First-principles data

| crystal | space group | functional | ε′(633 nm) | imaginary permittivity ε″ at 633 nm |
|---|---|---|---|---|
| Ni1 Zn1 Zr4 | I422 | r²SCAN | -7.7 | 18 |
| Cu2 Hf1 Zn1 | P6$_3$/mmc | r²SCAN | 4.7 | 13 |
| C1 Ga2 O1 Sc6 | P4/mmm | r²SCAN | 7.7 | 22 |
| CaFe3Si2 | P63/mmc | r²SCAN | -4.6 | 12 |
| Na1 O4 Ti2 | Pnma | r2SCAN+U | 4.0 | 0.72 |
| Al3 Mg4 | C2/m | r²SCAN | -39 | 25 |
| Au1 Ga1 La6 | I4/mmm | r²SCAN | -13 | 25 |
| La4 Ni1 Rh1 | P2$_1$/m | r²SCAN | -5.0 | 18 |
| Ir2 Sn1 Ti1 | I4/mmm | r²SCAN | 19 | 21 |
| Ag2 Ca2 Ga1 | C2/m | r²SCAN | -9.2 | 13 |
| SrNi2Sb2 | I4/mmm | r²SCAN | -2.5 | 14 |
| Pd4 Ti1 Zr1 | Cmcm | r²SCAN | 6.8 | 20 |
| Sr2Zn2SnSi | P-6m2 | r²SCAN | 8.0 | 19 |
| Ba1 Pt9 Y2 | R$\bar{3}$m | r²SCAN | -4.8 | 26 |
| Al4 La2 Mg1 Pd3 | P$\bar{4}$m2 | r²SCAN | -5.5 | 13 |
| Ag6 Cu1 Se4 | I$\bar{4}$2m | r²SCAN | 8.5 | 4.6 |